{"formula": "reaction Ni(CH3CH(CH2)CH3)Cl* + H* → NiCl* + CH3CH(CH3)CH3* on Al/Ni-terminated NiAl(110)", "xc": "RPBE//rev-vdW-DF2", "remark": "this method puts whole depositions too far uphill", "reaction energy relative to isolated adsorbed species, without coadsorbate interactions [eV]": -0.56}
{"formula": "amorphous TiO2 with 4.1×10¹⁴ OH/cm²", "case": "reaction O-[C3H9Si]* + HfCl4 → O-HfCl3* + [C3H9Si]Cl at a full inhibitor layer of (dimethylamino)trimethylsilane (bound by SiMe3(NMe2) + H* → SiC3H9* + C2H7N; 3.4 per nm²), 10 Pa gas pressure, 1.46 nm² cell", "xc": "transition-state theory on optB88-vdW//r²SCAN+rVV10", "remark": "not checked against measurements; from a constrained structure, not a true saddle; one patch of a glass that a learned potential made; the top may be a constrained point on the way into the layer; with estimated vibrations", "activation energy for reaction out of the adsorbed state from the Arrhenius equation at 250 °C [eV]": 0.52, "log10 of the rate constant from the adsorbed state in s⁻¹ at 250 °C": 7.0, "log10 of the fraction of impinging molecules that react at 250 °C": -4.7}